According to GGA-PBEsol, Ti (space group Im-3m) has an electronic density of states near the Fermi level (within about 0.2 eV) of 2.160 states/eV per atom, an avg. Fermi velocity vF of 3.110 10⁵ m/s, a C11 of 101.3 GPa, a C12 of 120.2 GPa and a C44 of 38.58 GPa.